According to PBEsol ΔSCF on r2SCAN+rVV10 geometries, a surface Ta atom (bonded to 5 N and H, and to C of the adsorbate; 0.7 Å below the adsorbate-free surface's top heavy atom) beside intact adsorbed SiMe2(NMe2)2 on adsorbate-free cubic-phase TaN(100) with structural distortion (coverage = 0.65/nm2) (remark: its lab check passed, but had no case like this; the thin slab distorts; the surface is metastable, as it has a lower form; partly dissociated, with a bond stretched by over 18%; the slab is probably too thin, so it may be 0.4 eV off) has a core-level Ta 4f7/2 binding-energy shift (relative to the substrate's own line) of -0.22 eV.